r2SCAN predicts that Ca2Mg [P4/mmm] has a second-order elastic constant C11 of 34.9 GPa, a second-order elastic constant C12 of 14.6 GPa, a second-order elastic constant C13 of 18.9 GPa, a second-order elastic constant C33 of 29.0 GPa, a second-order elastic constant C44 of 23.2 GPa and a second-order elastic constant C66 of 19.9 GPa. r2SCAN gives intermetallic Y4Rh3Ga [Pmm2] a second-order elastic constant C11 of 99.8 GPa, a second-order elastic constant C12 of 77.0 GPa, a second-order elastic constant C13 of 69.1 GPa, a second-order elastic constant C22 of 116 GPa, a second-order elastic constant C23 of 91.2 GPa and a second-order elastic constant C33 of 123 GPa. r2SCAN gives intermetallic Ti2Nb6Mo [P-1] a second-order elastic constant C11 of 217 GPa, a second-order elastic constant C12 of 143 GPa, a second-order elastic constant C13 of 134 GPa, a second-order elastic constant C22 of 235 GPa, a second-order elastic constant C23 of 131 GPa and a second-order elastic constant C33 of 222 GPa. r2SCAN+rVV10 predicts that the strontium palladium telluride SrPdTe [I41md] has a second-order elastic constant C11 of 98.1 GPa, a second-order elastic constant C12 of 34.1 GPa, a second-order elastic constant C13 of 49.3 GPa, a second-order elastic constant C33 of 125 GPa, a second-order elastic constant C44 of 18.2 GPa and a second-order elastic constant C66 of 21.4 GPa. r2SCAN+rVV10 predicts that intermetallic BaSc2Bi2 [I4/mmm] has a second-order elastic constant C11 of 70.0 GPa, a second-order elastic constant C12 of 28.3 GPa, a second-order elastic constant C13 of 26.1 GPa, a second-order elastic constant C33 of 61.5 GPa, a second-order elastic constant C44 of 18.5 GPa and a second-order elastic constant C66 of 17.4 GPa. r2SCAN+rVV10 gives C13H10BrNO [P-1] a second-order elastic constant C24 of -0.2 GPa, a second-order elastic constant C25 of -0.1 GPa, a second-order elastic constant C26 of -0.3 GPa, a second-order elastic constant C34 of 9.9 GPa, a second-order elastic constant C35 of -2.9 GPa and a second-order elastic constant C36 of -0.1 GPa. r2SCAN+rVV10 gives CdS (cadmium sulphide) [R3m] a second-order elastic constant C11 of 86.9 GPa, a second-order elastic constant C12 of 54.6 GPa, a second-order elastic constant C13 of 47.2 GPa, a second-order elastic constant C33 of 95.2 GPa, a second-order elastic constant C44 of 13.8 GPa and a second-order elastic constant C14 of -3.8 GPa. r2SCAN+rVV10 predicts that C5H7N3OS2 [P-1] has a second-order elastic constant C44 of 12.2 GPa, a second-order elastic constant C55 of 13.9 GPa, a second-order elastic constant C66 of 9.5 GPa, a second-order elastic constant C14 of -0.1 GPa, a second-order elastic constant C15 of -3.4 GPa and a second-order elastic constant C16 of 3.5 GPa. r2SCAN predicts that intermetallic Cr4Ir5Zn [P4/mmm] has a second-order elastic constant C11 of 433 GPa, a second-order elastic constant C12 of 66.4 GPa, a second-order elastic constant C13 of 188 GPa, a second-order elastic constant C33 of 301 GPa, a second-order elastic constant C44 of 167 GPa and a second-order elastic constant C66 of 94.8 GPa. r2SCAN+rVV10 gives SnSeS [P63mc] a second-order elastic constant C11 of 123 GPa, a second-order elastic constant C12 of 33.5 GPa, a second-order elastic constant C13 of 12.1 GPa, a second-order elastic constant C33 of 28.3 GPa and a second-order elastic constant C44 of 10.3 GPa. r2SCAN predicts that GdNiGe3 [Cmmm] has a second-order elastic constant C11 of 196 GPa, a second-order elastic constant C12 of 63.1 GPa, a second-order elastic constant C13 of 46.9 GPa, a second-order elastic constant C22 of 258 GPa, a second-order elastic constant C23 of 52.4 GPa and a second-order elastic constant C33 of 181 GPa. r2SCAN gives the sodium uranium titanium nitride Na3U2TiN6 [C2/m] a second-order elastic constant C11 of 275 GPa, a second-order elastic constant C12 of 153 GPa, a second-order elastic constant C13 of 30.8 GPa, a second-order elastic constant C22 of 275 GPa, a second-order elastic constant C23 of 30.3 GPa and a second-order elastic constant C33 of 139 GPa. r2SCAN predicts that intermetallic CaLa2Au8 [C2/m] has a second-order elastic constant C44 of 14.1 GPa, a second-order elastic constant C55 of 29.2 GPa, a second-order elastic constant C66 of 21.9 GPa, a second-order elastic constant C15 of -13.6 GPa, a second-order elastic constant C25 of 1.7 GPa and a second-order elastic constant C35 of -16.6 GPa. r2SCAN+rVV10 gives intermetallic InSn2Bi [Pmmn] a second-order elastic constant C44 of 24.6 GPa, a second-order elastic constant C55 of 13.3 GPa and a second-order elastic constant C66 of 22.6 GPa. r2SCAN gives beta-lithium sulfate a second-order elastic constant C46 of -4.3 GPa. r2SCAN+U predicts that Ca2NiIrO6 [C2/m] has a second-order elastic constant C44 of 53.4 GPa, a second-order elastic constant C55 of 72.3 GPa, a second-order elastic constant C66 of 31.6 GPa, a second-order elastic constant C15 of -7.0 GPa, a second-order elastic constant C25 of -15.1 GPa and a second-order elastic constant C35 of -22.2 GPa.